According to DFT (r2SCAN), the (10-10) face of BaZr5P6 (space group P-3m1) has a surface energy of 0.96 J/m2. At the DFT (r2SCAN) level, the (110) surface of MgZr2N3 (space group I4/mmm) (slab: large) shows an adsorption energy of H by r2SCAN of 0.04 eV. According to DFT (r2SCAN), the (112) face of LaNiGa3 (space group I4mm) (remark: on the Ni side of (112), with the saddle 0.24 eV below the gas) has a barrier to splitting gaseous H2O in r2SCAN of 0.00 eV. At the RPBE level, the (10-110) surface of Ti2Co5Al3 (space group R-3m) shows an adsorption energy of H by RPBE of -0.55 eV, an adsorption energy of N by RPBE of -1.58 eV and an adsorption energy of H less that of N by RPBE of 1.03 eV. According to r2SCAN+U, Pb2MnO6 (space group P42/mnm) has an energy of formation of -1.27 eV/atom. According to r2SCAN+U, Ni16AlSi7O32 (space group Cm) has a shear modulus of 74 GPa and a Young's modulus of 193 GPa. According to DFT (r2SCAN), GdZr6TaO16 (space group P1) has a shear modulus of 91 GPa and a Young's modulus of 230 GPa. At the DFT (r2SCAN) level, Ac2MoO6 (space group I41/acd) shows a bulk modulus of 94 GPa. At the r2SCAN+rVV10 level, the (100) face of NaLiMgSiTe4 (space group I-4) shows an ionization energy of 5.67 eV. According to r2SCAN+rVV10, K2Ba2O3 (space group R-3m) has a density of 4.55 g/cm³, an energy above competing phases of 36 meV/atom and a cohesive energy of 4.22 eV/atom. According to r2SCAN+rVV10, the (10-10) face of Cd2ZnTeSe2 (space group P3m1) has a surface energy of 0.62 J/m2. According to PET-MAD, on structures that it relaxed and DFT didn't, the (311) face of ZrSn2 (space group Fddd) (remark: on (311), nearest to Sn and Zr) has an energy of H2's fragments side by side by a learned potential, which relaxed the structures of -0.42 eV.